According to a collision-limit estimate on ωB97M(2)//PBE0-D3(BJ), the gas-phase reaction Sc(NH2)3 → Sc(NH2)2 + NH2 (remark: not checked against measurements) has a log10 of an upper bound on the high-pressure rate constant in s⁻¹ (200 °C) of -28.1, a log10 of an upper bound on the high-pressure rate constant in s⁻¹ (300 °C) of -20.0 and a log10 of an upper bound on the high-pressure rate constant in s⁻¹ (400 °C) of -14.3.
According to a collision-limit estimate on CCSD(T)//PBE0-D3(BJ), the gas-phase reaction GaH3(PH3) → GaH3 + PH3 (remark: not checked against measurements) has a log10 of an upper bound on the high-pressure rate constant in s⁻¹ (200 °C) of 11.0, a log10 of an upper bound on the high-pressure rate constant in s⁻¹ (300 °C) of 11.8 and a log10 of an upper bound on the high-pressure rate constant in s⁻¹ (400 °C) of 12.4.
According to a collision-limit estimate on ωB97M-V//PBE0-D3(BJ), the gas-phase reaction PdMe2(cod) → PdMe(cod) + Me (cod: 1,5-cyclooctadiene) (remark: not checked against measurements) has a log10 of an upper bound on the high-pressure rate constant in s⁻¹ (200 °C) of -6.6, a log10 of an upper bound on the high-pressure rate constant in s⁻¹ (300 °C) of -2.1 and a log10 of an upper bound on the high-pressure rate constant in s⁻¹ (400 °C) of 1.0.
At the a collision-limit estimate on CCSD(T)//PBE0-D3(BJ) level, the gas-phase reaction In(OiPr) → In + OiPr (remark: not checked against measurements; spin-orbit coupling is treated only roughly) shows a log10 of an upper bound on the high-pressure rate constant in s⁻¹ (200 °C) of -22.1, a log10 of an upper bound on the high-pressure rate constant in s⁻¹ (300 °C) of -15.4 and a log10 of an upper bound on the high-pressure rate constant in s⁻¹ (400 °C) of -10.7.
At the a collision-limit estimate on r²SCAN-D4//PBE0-D3(BJ) level, the gas-phase reaction ZnF → Zn + F (remark: not checked against measurements) shows a log10 of an upper bound on the high-pressure rate constant in s⁻¹ (200 °C) of -19.3, a log10 of an upper bound on the high-pressure rate constant in s⁻¹ (300 °C) of -13.4 and a log10 of an upper bound on the high-pressure rate constant in s⁻¹ (400 °C) of -9.3.
According to a collision-limit estimate on PBE0-D3(BJ), the gas-phase reaction Li(OMe) → Li + OMe (remark: not checked against measurements) has a log10 of an upper bound on the high-pressure rate constant in s⁻¹ (200 °C) of -21.6, a log10 of an upper bound on the high-pressure rate constant in s⁻¹ (300 °C) of -15.0 and a log10 of an upper bound on the high-pressure rate constant in s⁻¹ (400 °C) of -10.3.
At the a collision-limit estimate on r²SCAN-D4//PBE0-D3(BJ) level, the gas-phase reaction SiMe3(NSi2H6) → SiMe3 + NSi2H6 (NSi2H6: disilylamido) (remark: not checked against measurements) shows a log10 of an upper bound on the high-pressure rate constant in s⁻¹ (200 °C) of -29.5, a log10 of an upper bound on the high-pressure rate constant in s⁻¹ (300 °C) of -20.9 and a log10 of an upper bound on the high-pressure rate constant in s⁻¹ (400 °C) of -14.9.
At the a collision-limit estimate on CCSD(T)//PBE0-D3(BJ) level, the gas-phase reaction NiCl2(PH3) → NiCl2 + PH3 (remark: not checked against measurements; a ground state's spin is unsure; the program warned about an electronic state) shows a log10 of an upper bound on the high-pressure rate constant in s⁻¹ (200 °C) of 5.8, a log10 of an upper bound on the high-pressure rate constant in s⁻¹ (300 °C) of 7.5 and a log10 of an upper bound on the high-pressure rate constant in s⁻¹ (400 °C) of 8.7.
According to a collision-limit estimate on ωB97M-V//PBE0-D3(BJ), the gas-phase reaction MgCp2(NH2Me) → MgCp2 + MeNH2 (remark: not checked against measurements; at the collision or kT/h limit) has a log10 of an upper bound on the high-pressure rate constant in s⁻¹ (300 °C) of 13.1.
At the a collision-limit estimate on PBE0-D3(BJ) level, the gas-phase reaction Zn(OSiMe3)2 → Zn(OSiMe3) + OSiMe3 (remark: not checked against measurements) shows a log10 of an upper bound on the high-pressure rate constant in s⁻¹ (200 °C) of -26.2, a log10 of an upper bound on the high-pressure rate constant in s⁻¹ (300 °C) of -18.3 and a log10 of an upper bound on the high-pressure rate constant in s⁻¹ (400 °C) of -12.6.
At the a collision-limit estimate on ωB97M-V//PBE0-D3(BJ) level, the gas-phase reaction MoF5(NHMe) → MoF5 + NHMe (remark: not checked against measurements; unsure, as CCSD(T) disagrees) shows a log10 of an upper bound on the high-pressure rate constant in s⁻¹ (200 °C) of -1.4, a log10 of an upper bound on the high-pressure rate constant in s⁻¹ (300 °C) of 2.3 and a log10 of an upper bound on the high-pressure rate constant in s⁻¹ (400 °C) of 4.9.
According to a collision-limit estimate on ωB97M-V//PBE0-D3(BJ), the gas-phase reaction Al(NMe2)2(OH) → Al(NMe2)2 + OH (remark: not checked against measurements) has a log10 of an upper bound on the high-pressure rate constant in s⁻¹ (200 °C) of -42.6, a log10 of an upper bound on the high-pressure rate constant in s⁻¹ (300 °C) of -32.1 and a log10 of an upper bound on the high-pressure rate constant in s⁻¹ (400 °C) of -24.7.
At the a collision-limit estimate on r²SCAN-D4//PBE0-D3(BJ) level, the gas-phase reaction Zn(nacnac)2 → Zn(nacnac) + nacnac (nacnac: N,N'-dimethyl-2,4-pentanediiminato) (remark: not checked against measurements) shows a log10 of an upper bound on the high-pressure rate constant in s⁻¹ (200 °C) of -21.5, a log10 of an upper bound on the high-pressure rate constant in s⁻¹ (300 °C) of -13.9 and a log10 of an upper bound on the high-pressure rate constant in s⁻¹ (400 °C) of -8.7.
At the a collision-limit estimate on PBE0-D3(BJ) level, the gas-phase reaction GaMeF2 → GaMeF + F (remark: not checked against measurements) shows a log10 of an upper bound on the high-pressure rate constant in s⁻¹ (200 °C) of -40.0, a log10 of an upper bound on the high-pressure rate constant in s⁻¹ (300 °C) of -30.0 and a log10 of an upper bound on the high-pressure rate constant in s⁻¹ (400 °C) of -23.0.
According to a collision-limit estimate on ωB97M-V//PBE0-D3(BJ), the gas-phase reaction MgMeCl → MgCl + Me (remark: not checked against measurements) has a log10 of an upper bound on the high-pressure rate constant in s⁻¹ (200 °C) of -13.3, a log10 of an upper bound on the high-pressure rate constant in s⁻¹ (300 °C) of -7.9 and a log10 of an upper bound on the high-pressure rate constant in s⁻¹ (400 °C) of -4.2.
At the a collision-limit estimate on ωB97M(2)//PBE0-D3(BJ) level, the gas-phase reaction MoF4Cl → MoF3Cl + F (remark: not checked against measurements) shows a log10 of an upper bound on the high-pressure rate constant in s⁻¹ (200 °C) of -24.6, a log10 of an upper bound on the high-pressure rate constant in s⁻¹ (300 °C) of -17.2 and a log10 of an upper bound on the high-pressure rate constant in s⁻¹ (400 °C) of -12.1.
At the a collision-limit estimate on ωB97M-V//PBE0-D3(BJ) level, the gas-phase reaction InMe2(SH) → InMe2 + SH (remark: not checked against measurements) shows a log10 of an upper bound on the high-pressure rate constant in s⁻¹ (200 °C) of -19.6, a log10 of an upper bound on the high-pressure rate constant in s⁻¹ (300 °C) of -13.1 and a log10 of an upper bound on the high-pressure rate constant in s⁻¹ (400 °C) of -8.6.
At the a collision-limit estimate on r²SCAN-D4//PBE0-D3(BJ) level, the gas-phase reaction Co(C2Me2)(CO)2(NO) → Co(CO)2(NO) + butyne (C2Me2: 2-butyne, butyne: 2-butyne) (remark: not checked against measurements; the functionals disagree widely; the program warned about an electronic state) shows a log10 of an upper bound on the high-pressure rate constant in s⁻¹ (200 °C) of 4.7, a log10 of an upper bound on the high-pressure rate constant in s⁻¹ (300 °C) of 7.1 and a log10 of an upper bound on the high-pressure rate constant in s⁻¹ (400 °C) of 8.7.
According to a collision-limit estimate on ωB97M-V//PBE0-D3(BJ), the gas-phase reaction BMe3(NMe3) → BMe3 + NMe3 (remark: not checked against measurements) has a log10 of an upper bound on the high-pressure rate constant in s⁻¹ (200 °C) of 12.6.
According to a collision-limit estimate on PBE0-D3(BJ), the gas-phase reaction ScCl2(NEtMe) → ScCl2 + NEtMe (remark: not checked against measurements) has a log10 of an upper bound on the high-pressure rate constant in s⁻¹ (200 °C) of -20.6, a log10 of an upper bound on the high-pressure rate constant in s⁻¹ (300 °C) of -13.6 and a log10 of an upper bound on the high-pressure rate constant in s⁻¹ (400 °C) of -8.8.
According to a collision-limit estimate on r²SCAN-D4//PBE0-D3(BJ), the gas-phase reaction Ru(iPrCp)2 → Ru(iPrCp) + iPrCp (remark: not checked against measurements) has a log10 of an upper bound on the high-pressure rate constant in s⁻¹ (200 °C) of -40.1, a log10 of an upper bound on the high-pressure rate constant in s⁻¹ (300 °C) of -29.1 and a log10 of an upper bound on the high-pressure rate constant in s⁻¹ (400 °C) of -21.4.
According to a collision-limit estimate on r²SCAN-D4//PBE0-D3(BJ), the gas-phase reaction AlMe3(PMe3) → AlMe3 + PMe3 (remark: not checked against measurements) has a log10 of an upper bound on the high-pressure rate constant in s⁻¹ (200 °C) of 7.8, a log10 of an upper bound on the high-pressure rate constant in s⁻¹ (300 °C) of 9.5 and a log10 of an upper bound on the high-pressure rate constant in s⁻¹ (400 °C) of 10.7.
According to a collision-limit estimate on PBE0-D3(BJ), the gas-phase reaction InCl3(PH3) → InCl3 + PH3 (remark: not checked against measurements) has a log10 of an upper bound on the high-pressure rate constant in s⁻¹ (200 °C) of 9.0, a log10 of an upper bound on the high-pressure rate constant in s⁻¹ (300 °C) of 10.4 and a log10 of an upper bound on the high-pressure rate constant in s⁻¹ (400 °C) of 11.4.
According to a collision-limit estimate on r²SCAN-D4//PBE0-D3(BJ), the gas-phase reaction AlBr3(PH3) → AlBr3 + PH3 (remark: not checked against measurements) has a log10 of an upper bound on the high-pressure rate constant in s⁻¹ (200 °C) of 8.7, a log10 of an upper bound on the high-pressure rate constant in s⁻¹ (300 °C) of 10.2 and a log10 of an upper bound on the high-pressure rate constant in s⁻¹ (400 °C) of 11.3.
At the a collision-limit estimate on r²SCAN-D4//PBE0-D3(BJ) level, the gas-phase reaction WCl5(OiPr) → WCl5 + OiPr (remark: not checked against measurements; spin-orbit coupling is treated only roughly) shows a log10 of an upper bound on the high-pressure rate constant in s⁻¹ (200 °C) of -13.0, a log10 of an upper bound on the high-pressure rate constant in s⁻¹ (300 °C) of -7.4 and a log10 of an upper bound on the high-pressure rate constant in s⁻¹ (400 °C) of -3.4.
According to a collision-limit estimate on r²SCAN-D4//PBE0-D3(BJ), the gas-phase reaction WO2I2 → WOI2 + O (remark: not checked against measurements) has a log10 of an upper bound on the high-pressure rate constant in s⁻¹ (200 °C) of -58.5, a log10 of an upper bound on the high-pressure rate constant in s⁻¹ (300 °C) of -45.1 and a log10 of an upper bound on the high-pressure rate constant in s⁻¹ (400 °C) of -35.8.
According to a collision-limit estimate on ωB97M(2)//PBE0-D3(BJ), the gas-phase reaction RhCp(CO)(N2) → RhCp(CO) + N2 (remark: not checked against measurements; a ground state's spin is unsure) has a log10 of an upper bound on the high-pressure rate constant in s⁻¹ (200 °C) of 5.1, a log10 of an upper bound on the high-pressure rate constant in s⁻¹ (300 °C) of 7.2 and a log10 of an upper bound on the high-pressure rate constant in s⁻¹ (400 °C) of 8.8.
At the a collision-limit estimate on CCSD(T)//PBE0-D3(BJ) level, the gas-phase reaction Se(NMe2)2 → Se(NMe2) + NMe2 (remark: not checked against measurements) shows a log10 of an upper bound on the high-pressure rate constant in s⁻¹ (200 °C) of -0.2, a log10 of an upper bound on the high-pressure rate constant in s⁻¹ (300 °C) of 3.4 and a log10 of an upper bound on the high-pressure rate constant in s⁻¹ (400 °C) of 5.8.
At the a collision-limit estimate on ωB97M-V//PBE0-D3(BJ) level, the gas-phase reaction Sc(iPr)Cl2 → ScCl2 + iPr (remark: not checked against measurements) shows a log10 of an upper bound on the high-pressure rate constant in s⁻¹ (200 °C) of -9.2, a log10 of an upper bound on the high-pressure rate constant in s⁻¹ (300 °C) of -4.3 and a log10 of an upper bound on the high-pressure rate constant in s⁻¹ (400 °C) of -0.8.
According to a collision-limit estimate on CCSD(T)//PBE0-D3(BJ), the gas-phase reaction InCl3(NH2Me) → InCl3 + MeNH2 (remark: not checked against measurements) has a log10 of an upper bound on the high-pressure rate constant in s⁻¹ (200 °C) of 2.6, a log10 of an upper bound on the high-pressure rate constant in s⁻¹ (300 °C) of 5.3 and a log10 of an upper bound on the high-pressure rate constant in s⁻¹ (400 °C) of 7.2.
At the a collision-limit estimate on CCSD(T)//PBE0-D3(BJ) level, the gas-phase reaction SnH3(OEt) → SnH2(OEt) + H (remark: not checked against measurements) shows a log10 of an upper bound on the high-pressure rate constant in s⁻¹ (200 °C) of -17.7, a log10 of an upper bound on the high-pressure rate constant in s⁻¹ (300 °C) of -11.6 and a log10 of an upper bound on the high-pressure rate constant in s⁻¹ (400 °C) of -7.3.
At the a collision-limit estimate on ωB97M-V//PBE0-D3(BJ) level, the gas-phase reaction SiCl(NH2)3 → Si(NH2)3 + Cl (remark: not checked against measurements) shows a log10 of an upper bound on the high-pressure rate constant in s⁻¹ (200 °C) of -38.7, a log10 of an upper bound on the high-pressure rate constant in s⁻¹ (300 °C) of -29.0 and a log10 of an upper bound on the high-pressure rate constant in s⁻¹ (400 °C) of -22.1.